DFT results

Within RPBE ΔSCF on r²SCAN+rVV10 geometries, an In atom (bonded to 3 Br) of gaseous indium tribromide (InBr3) (free molecule) (remark: its lab check passed, but lacked some of these elements; its calibration, in a metal, may not carry over) is found to have a core-level In 3d5/2 binding energy (from the vacuum level, calibrated to one measured line) of 452.66 eV. Within r²SCAN+rVV10, Sm-substituted polar orthorhombic ZrO₂ with Sm on 6.25% of cation sites and 1.56% of the O sites vacant to compensate it (stress-free, one Zr₃₀Sm₂O₆₃ SQS, homogeneous ferroelectric reversal along the tetragonal-mediated path) (remark: this method missed its lab check; real films switch at far lower fields) is found to have an intrinsic coercive field from the path's steepest slope (forward) of 7.6 MV/cm and an intrinsic coercive field from the path's steepest slope (backward) of 4.3 MV/cm. Within transition-state theory on r²SCAN+rVV10, a single Cu adatom on bare GaAs(110) (remark: this method missed its lab check on barriers; the adatom is metastable, as it's lower once it enters or rearranges the surface) is found to have a rate per path of hopping in the second easiest direction (25 °C) of 0.00041 s⁻¹, a rate per path of hopping in the second easiest direction (100 °C) of 0.55 s⁻¹, a rate per path of hopping in the second easiest direction (250 °C) of 2000 s⁻¹ and a rate per path of hopping in the second easiest direction (400 °C) of 190000 s⁻¹. Within RPBE at r²SCAN's lattice, Mg on Zn's site in wurtzite ZnO in P63mc (charge 0, C3v symmetry, local vibrational mode: the 2nd highest of 2, in a phonon gap) (remark: its lab check passed, but had no case like this) is found to have a harmonic wavenumber of 305 cm-1.